{"formula": "LuGe3", "sg": "Cmcm", "xc": "r2SCAN meta-GGA", "θD from the mean sound velocity [K]": 331.8}
{"formula": "Y2Ir6B", "sg": "Fm-3m", "xc": "HSE06 hybrid DFT", "theoretical bandgap [eV]": 0.0}
{"formula": "AgMnF3", "sg": "Pm-3m", "case": "in the AgZnF3 lattice", "xc": "HSE06 hybrid DFT", "magnetic moment per atom [μ_B/atom]": 1.0}
{"formula": "Zn2Ga3AlO8", "sg": "R-3m", "case": "+5.4% shear strain between [1-100] and [0001]", "xc": "DFT-LDA", "average electron effective mass [m0]": 0.26}